Calculated properties

We ran GFN1-xTB (tight binding) on monoclinic B6N5Sb (Cm) and found that its density of electronic states g(E) within roughly 0.4 eV on either side of the Fermi level is 0.167 states/eV per atom.
We ran HSE on monoclinic Ti6C3S2 (C2/m) (ε_biax = +2% in the (100) plane, all other strains zero) and found that its density of electronic states g(E) within roughly 0.4 eV on either side of the Fermi level is 0.372 states/eV per atom, its energy relative to the unstrained structure is 11.75 meV atom⁻¹ and its half-trace of the in-plane stress tensor (compression negative) is 6.945 GPa.
When monoclinic Mo16AgAu (C2/m) is calculated with r²SCAN, the density of electronic states g(E) within roughly 0.4 eV on either side of the Fermi level is 0.817 states/eV per atom.
We ran HSE06+D3(BJ) on trigonal NbW3SSe7 (P3m1) and found that its density of electronic states g(E) within roughly 0.4 eV on either side of the Fermi level is 0.167 states/eV per atom.